HSE06 ΔSCF on r2SCAN+rVV10 geometries run on dried a-SiO2 with strained, exposed Si atoms and 1.4 free OH groups per nm², C atom (bonded to 3 H and Al; one of 2 alike) of intact adsorbed AlMe3, adsorbate coverage of 0.69 per nm² (remark: not checked against measurements; one small patch, and a learned potential made the glass; the surface is metastable, as it has a lower form; partly dissociated, with a bond stretched by over 18%; at best metastable, as a reacted form is lower) finished: C 1s binding energy shift relative to C bonded to 3 H and Al in gas-phase trimethylaluminum = 0.24 eV
HSE06 ΔSCF on r2SCAN+rVV10 geometries run on hydroxylated (-111) face of monoclinic-phase HfO2 bearing 2.3 terminal and 2.3 bridging OH groups per square nanometer, C atom (in C9H17HfN2O3; bonded to 3 H and N; one of 4 alike) of the adsorbed product of the step O-Hf(C5H5)(NMe2)2* + O3 → O-Hf(NMe2)2(C5H5O3)* (earlier: HfCp(NMe2)3 binds at O-H and loses NMe2 as HNMe2), adsorbate coverage of 0.76 per nm² (remark: not checked against measurements; the product may have lower forms) finished: C 1s binding energy shift vs. C bound to 3 H and N in HfCp(NMe2)3 vapor = -0.67 eV